DFT results

At the HSE level, cobalt at an interstitial site (Co_i) in zinc-blende Si0.5Ge0.5 (space group F-43m) (an ordered alloy, charge 0, spin 3/2, about Td symmetry, nucleus: Co with 4 Si at 2.44 to 2.45 Å and 6 Ge at 2.80 to 2.81 Å, part of the defect and with the most spin) (remark: not checked against measurements) shows a ⁵⁹Co NQCC of 0.00 MHz.
According to r2SCAN on HSE06 geometries, a cobalt dopant on a titanium site (Co_Ti) in anatase (titania) (charge 0, spin 1/2, about C2v symmetry, nucleus: Co with 6 O at 1.77 to 1.92 Å, part of the defect and with the most spin) (remark: not checked against measurements; a lower, rearranged state exists) has a ⁵⁹Co NQCC of -131 MHz.